Calculations on a cluster of 2 Co atoms on the bare RuO2(110) surface (lowest form found, unreacted with the surface) with GGA-PBEsol (remark: the same calculation in r2SCAN+rVV10 missed its lab check; rests on an intact structure that is metastable against reacting with the surface; the slab's magnetism may be an artefact) yield an Eb/n relative to isolated adatoms (positive = attractive) of 0.20 eV, an adatom detachment energy (one atom, final state an isolated adatom) of 0.40 eV, a ΔE per atom relative to bulk metal of 1.59 eV and an Eb = (E_slab + n E_atom − E_cluster/slab)/n of 4.23 eV.